Computed values

monoclinic Cd2TeO5 (P21/c, No. 14) by HSE06 → theoretical lowest direct bandgap 2.28 eV